DFT results

KTiS<sub>2</sub> (R3m, #160), neutral V<sub>Ti</sub>, 28-atom cell, from the pure elements
functional: SevenNet-0 (machine-learned potential)
formation energy: 2.35 eV

FePt<sub>3</sub>Ni<sub>2</sub> (Cmmm, #65), neutral Ni<sub>Fe</sub>, 36-atom cell, from the pure elements
functional: HSE06 hybrid DFT
remark: doubtful: it includes the strain energy of another functional's geometry
formation energy: -0.67 eV

Ba<sub>4</sub>As<sub>2</sub>ClI (P2/m, #10), neutral Cl<sub>As</sub> (site 1 of 2), 32-atom cell, from the pure elements
functional: DFT-LDA
remark: doubtful: it includes the strain energy of another functional's geometry
formation energy: -0.46 eV

SnSi5C2Ge4 (P3m1), neutral Ge vacancy (site 3 of 4), 36-atom cell, from the pure elements
functional: r²SCAN+SOC
formation energy: 2.37 eV